DFT results

When trigonal InGa5As5Sb in P3m1 is calculated with GFN1-xTB (tight binding), the elastic constant C44 is 19.67 GPa, the Hill-averaged Poisson ratio is 0.314, the Vickers hardness HV from an empirical formula is 3.742 GPa, the longitudinal wave speed cL in a polycrystal is 4.151 km/s, the vt (polycrystal) is 2.160 km/s and the θD from elastic constants is 246.1 K.
When KBC in P63/mmc is calculated with DFT-PBEsol (remark: doubtful: the gap is so narrow that the bands may be crossed or inverted), the theoretical lowest direct bandgap is 0.821 eV.
When monoclinic ordered ZnS0.25Se0.75 in Cm is calculated with DFT-PBEsol, the volume per atom is 21.6 A^3/atom.
We ran DFT-PBEsol on trigonal Ra2ZnF6 in P-3m1 (in the unit cell of Ba2ZnF6) and found that its lowest optical phonon frequency at Γ (imaginary shown as negative) is 88.67 cm-1, its average high-frequency dielectric constant is 2.891, its n_avg (long-wavelength limit, mean over directions) is 1.700 and its extraordinary minus ordinary refractive index is -0.008.
When rhombohedral BSiPN4 in R3 is calculated with optPBE-vdW, the elastic constant C13 is 103.2 GPa, the elastic constant C33 is 348.3 GPa, the elastic constant C44 is 35.42 GPa, the Hill-averaged Poisson ratio is 0.314, the longitudinal wave speed cL in a polycrystal is 11.32 km/s and the vt (polycrystal) is 5.894 km/s.
When tetragonal Y3CuNi2 in P4/mmm is calculated with MACE-MPA-0 (machine-learned potential), the formation energy is -0.33 eV per atom.
When face-centered cubic gold ([001] axis strained uniaxially by -3%) is calculated with DFT-PBEsol, the density of states N(E) averaged over approximately EF ± 0.2 eV is 0.284 states/eV per atom, the ⟨vF⟩ is 13.42 10⁵ m/s, the ħω_p (directional average) is 8.928 eV, the bare in-plane plasma frequency ωp,ab is 8.954 eV, the ħω_p,c is 8.876 eV and the ρ0λ averaged over transport directions is 8.376 10⁻¹⁶ Ω m². In experiments on unstrained Au (Fm-3m), the plasma energy is 9.01 eV (unscreened Drude value), the plasma energy is 8.6 eV (Drude model) and the plasma energy is 9 eV (Drude, interband term separate).
We ran AM05 on tetragonal BaSiCl4F2 in I4/mmm (remark: doubtful: the cell and its end members may not have kept one structure) and found that its BaSiF6–BaSiCl6 mixing energy (Fm-3m endmembers as reference) is -8.792 meV per atom.
We ran r²SCAN+D3(BJ) on TiSn3Se8 in P2/m (+2.4% uniaxial strain along [100]) and found that its a-axis lattice constant is 6.744 Å, its cell parameter along the b axis is 3.745 Å, its c lattice constant is 12.10 Å, its ρ_calc is 5.628 g cm⁻³, its average nearest-neighbor distance ⟨dNN⟩ is 2.657 Å and its distance from selenium to the closest atom in its first coordination shell is 2.587 Å.
When monoclinic TiNb5 in C2/m is calculated with WC, the density of states N(E) averaged over approximately EF ± 0.2 eV is 1.562 states/eV per atom.
When rhombohedral Ga5P2AsSb2 in R3m is calculated with MACE-MPA-0 (machine-learned potential) (remark: without LO-TO splitting), the highest-frequency Γ mode without LO–TO splitting is 354 cm-1.
When rhombohedral Be3Zn2S5 in R3m is calculated with PET-OMat-S (machine-learned potential), the elastic constant C44 is 41.05 GPa, the Hill-averaged Poisson ratio is 0.257, the longitudinal wave speed cL in a polycrystal is 6.733 km/s, the vt (polycrystal) is 3.850 km/s and the θD from elastic constants is 497.9 K.
When rhombohedral AgBr3 in R-3m is calculated with DFT-PBEsol (remark: without LO-TO splitting), the highest-frequency Γ mode without LO–TO splitting is 178 cm-1.
We ran DFT-PBEsol on C16 Zr2Ni ([110] axis strained uniaxially by +2.25%) and found that its lowest optical phonon frequency at Γ (imaginary shown as negative) is 124.4 cm-1.
When trigonal Ga5AlP4As2 in P3m1 is calculated with DFT-PBEsol, the lowest optical phonon frequency at Γ (imaginary shown as negative) is 41.28 cm-1.
When monoclinic Y2Ag2SeS3 in Cm is calculated with DFT-PBEsol, the volume per atom is 23.1 A^3/atom.
We ran HSE12s on orthorhombic Ti3ZnAl2 in Cmmm (remark: without LO-TO splitting) and found that its highest-frequency Γ mode without LO–TO splitting is 320 cm-1.
When MgCdSn2Sb4 in I-4 is calculated with DFT-r2SCAN (remark: without LO-TO splitting), the highest-frequency Γ mode without LO–TO splitting is 256 cm-1.
When Cd2Zn2SeTe3 in R3m is calculated with Stillinger-Weber (force field), the lowest optical phonon frequency at Γ (imaginary shown as negative) is 40.15 cm-1.
When trigonal GaAlBP3 in P3m1 (biaxially strained by +0.75% in the (0001) plane) is calculated with MACE-MPA-0 (machine-learned potential), the volume per atom is 18.0 A^3/atom.
When trigonal Sc2S in P-3m1 (+3.6% [1-100] uniaxial strain, lateral dimensions fixed) is calculated with WC (remark: without LO-TO splitting), the highest-frequency Γ mode without LO–TO splitting is 339 cm-1.
When monoclinic Sn2Pb3Se6 in C2 (in the unit cell of Sn2Ge3Se6) is calculated with rVV10, the density of states N(E) averaged over approximately EF ± 0.4 eV is 0.339 states/eV per atom.
We ran r²SCAN+rVV10 on monoclinic HfMoS4 in C2/c and found that its average distance from the Mo site to its 6 nearest neighbors is 2.463 Å.
When hexagonal HfCuIn in P63mc is calculated with DFT-HSE06, the lowest optical phonon frequency at Γ (imaginary shown as negative) is 100.3 cm-1.
When tetragonal TiPd2 in I4/mmm is calculated with DFT (LDA), the volume per atom is 14.5 A^3/atom.
When YAuInAl4 in P4/mmm is calculated with r²SCAN+SOC, the density of states N(E) averaged over approximately EF ± 0.2 eV is 0.278 states/eV per atom.
We ran GFN1-xTB (tight binding) on rhombohedral ordered Ga0.8Al0.2N in R3m and found that its lowest optical phonon frequency at Γ (imaginary shown as negative) is 63.96 cm-1.
When monoclinic Hf2ZrS2Se2Te2 in C2/m is calculated with r²SCAN+D3(BJ)-ATM, the volume per atom is 27.1 A^3/atom.
We ran DFT (LDA) on tetragonal CaTaIr2Al in I-4m2 and found that its volume per atom is 18.5 A^3/atom.
We ran r²SCAN+SOC on τ-manganese aluminum (-2.4% biaxial strain parallel to (110), zero out-of-plane strain) and found that its density of states N(E) averaged over approximately EF ± 0.2 eV is 0.479 states/eV per atom, its maximum spin magnetic moment on a single atom is 2.711 μ_B and its maximum absolute site-resolved orbital moment m_orb is 0.014 μ_B. Experiment gives unstrained MnAl (τ, P4/mmm) an ordered moment of 1.94 μB (for Mn).
We ran DFT-PBEsol on orthorhombic ordered BaSe0.25Te0.75 in Pmmm (biaxially strained by -2.4% in the (001) plane) and found that its static dielectric constant is 13.5.
When orthorhombic gallium tantalate in Pnc2 is calculated with DFT-PBEsol, the volume per atom is 10.6 A^3/atom.